DFT results

[DFT (r2SCAN)] Ba4Zr3SnO12 (barium zirconium tin oxide) (space group P4/mmm): mean electron mass = 0.59 electron masses